Crystal, Functional, Remark, E_seg relative to the same defect in bulk TiN (negative = bound) [eV]
diffusion of the pair of substitutional C and a vacancy on N sites along the Σ13 (510)[001] symmetric tilt grain boundary in rock-salt TiN, PBEsol, not checked against measurements, -0.16